Calculated properties

TiNb2Al2 (P4/mbm), neutral Ti-site vacancy (V_Ti), 30-atom cell, from the pure elements
functional: PET-OMAD-S (machine-learned potential)
formation enthalpy: 3.3 eV

ordered Mg0.25Zn0.75Se0.75Te0.25 (Amm2), neutral Mg on the Zn site (Mg_Zn) (next to 2 Se and 2 Te), 32-atom cell, from the pure elements
functional: BEEF-vdW
remark: doubtful: it includes the strain energy of another functional's geometry
formation enthalpy: -0.7 eV